* two-atom system of uncharged Ga and Pt in free space, lowest electronic state identified: scalar-relativistic r2SCAN energy spacing of the two most stable electronic configurations identified at an interatomic distance of 0.35 Å 0.86 eV, energy spacing of the two most stable electronic configurations identified at an interatomic distance of 0.45 Å 0.47 eV, energy spacing of the two most stable electronic configurations identified at an interatomic distance of 1.1 Å 0.09 eV, energy spacing of the two most stable electronic configurations identified at an interatomic distance of 2 Å 0.90 eV